Compound  Symmetry  Case  Method  Remark  Heat of formation [eV/atom]
Ga₂AgLaMg  I4̄m2  -  DFT (PBEsol)  -  -0.48
Ga2SeS  P21/m  -  r2SCAN+D3(BJ)  -  -0.74
WMoNb₂O₁₀  P4̄m2  -  DFT (r2SCAN)  -  -2.48
SnAgGe₂Te₄  P2/m  -  PET-OMat-S (machine-learned potential)  -  -0.12
Ni₄FePt  Pmmm  -  DFT (r2SCAN)  doubtful: it includes the strain energy of another functional's geometry  -0.10
Ni₄Au₅Pd  Cmmm  -  PET-OMat-S (machine-learned potential)  -  0.05
Al₂NiPt  P4/mmm  -  DFT (PBEsol)  -  -0.81
Ca3In2Ge4  C2/m  -  WC  -  -0.50
CuBaSi₂  Cmcm  -  DFT (r2SCAN)  -  -0.28
Mo₄Cr₇HfV₂Ta₂  I4̄2m  -  SevenNet-l3i5 (machine-learned potential)  -  -0.01
TiHf₃C₂S₂  P3̄m1  -  DFT (r2SCAN)  -  -1.52
BaZnAlGa2  Imm2  -  hybrid DFT (HSE06)  -  -0.39
Al₂InScN₄  P3m1  -  DFT (PBEsol)  -  -1.10
PoCl₂  P4/mmm  initial space group P4/mmm  r2SCAN+SOC  doubtful: it includes the strain energy of another functional's geometry  -0.45
InZr₄MgC₂  P6̄m2  -  DFT (r2SCAN)  -  -0.72
CuZn₅SiO₈  Immm  -  DFT (r2SCAN)  -  -1.70
Sr2AgCuS2F2  P-4m2  -  AM05  -  -2.19
Ti2Ru2CoCuAl2  P-4m2  -  hybrid DFT (HSE06)  -  -0.68
TeAsI  C2  -  DFT (LDA)  doubtful: it includes the strain energy of another functional's geometry  -0.21
BiSnAu₂  R3̄m  -  DFT (PBEsol)  -  -0.08
Cu₃PSe₄ (copper selenophosphate)  Pmn2₁  -  OFR2  -  -0.17
HgCd₂SSe₂  P3̄m1  -  hybrid DFT (HSE06)  doubtful: it includes the strain energy of another functional's geometry  -0.41
CdRb₄As₂  R3̄m  -  hybrid DFT (HSE06)  -  -0.45
B₆PN₃Sb₂  P3m1  -  GAM  -  0.57
C₄H₁₂F₄O₂Te₂Sn₂  P1̄  -  r2SCAN+D3(BJ)  -  -0.75
Mn₂HfAs₂  I4/mmm  -  DFT (r2SCAN)  -  -0.14
AgAuB2S4  I-4  -  RPA@r2SCAN  -  -0.32
Os₂PuSi₂  I4/mmm  -  DFT (r2SCAN)  -  -0.71
wurtzite tin carbide  -  -  WC  doubtful: it includes the strain energy of another functional's geometry  0.79
HfVS₄  I4̄  in the ferromagnetic phase  MS-B86bl  doubtful: it includes the strain energy of another functional's geometry  -0.82
Sn₃YN₄  P6₃/mmc  -  r2SCAN+SOC  -  -0.12
Hf₆GeSi  Pm3̄  -  MS-PBEl  -  -0.25